Calculations on interstitial Cu neighboring Zr substituting for Hf (Cu<sub>i</sub>–Zr<sub>Hf</sub>) in baddeleyite-type hafnium oxide (charge 0, spin 1/2, about C1 symmetry, nucleus: O with 3 Hf at 2.12 to 2.22 Å and 1 Zr at 2.32 Å, 2.32 Å from the atom with the most spin) with PBEsol on HSE06 geometries (remark: this charge is never the stable one) yield an isotropic ¹⁷O HFCC of -6.55 MHz, a ¹⁷O anisotropic HFCC A<sub>aniso</sub> (A∥ = A<sub>iso</sub> + 2A_aniso) of -6.42 MHz, an e²qQ/h for ¹⁷O of -0.43 MHz and a site spin magnetisation (Voronoi-cell integration) of 0.056 electrons.
With DD-PBE0 on HSE06 geometries, we obtain for interstitial H neighboring Sc substituting for Zr (H<sub>i</sub>–Sc<sub>Zr</sub>) in monoclinic zirconia (P2<sub>1</sub>/c, no. 14) (charge +1, spin 1/2, about C1 symmetry, nucleus: O with 3 Zr at 2.02 to 2.24 Å, 2.77 Å from the atom with the most spin) (remark: a lower, rearranged state exists) an isotropic ¹⁷O HFCC of -8.06 MHz, a ¹⁷O anisotropic HFCC A<sub>aniso</sub> (A∥ = A<sub>iso</sub> + 2A_aniso) of -9.04 MHz, an e²qQ/h for ¹⁷O of -0.91 MHz and a site spin magnetisation (Voronoi-cell integration) of 0.052 electrons.
Calculations on Nb substituting for Al (Nb<sub>Al</sub>) in sapphire (alumina) (charge 0, spin 1, about C3 symmetry, nucleus: O with 3 Al at 1.82 to 1.97 Å and 1 Nb at 2.04 Å, 2.04 Å from the atom with the most spin, mean of 3 alike) with HSE06 yield an isotropic ¹⁷O HFCC of 1.49 MHz, a ¹⁷O anisotropic HFCC A<sub>aniso</sub> (A∥ = A<sub>iso</sub> + 2A_aniso) of 2.10 MHz, an e²qQ/h for ¹⁷O of 1.98 MHz, an asymmetry parameter η of 0.80, a site spin magnetisation (Voronoi-cell integration) of 0.086 electrons and a site-projected net spin of p character (PAW sphere) of 0.020 electrons.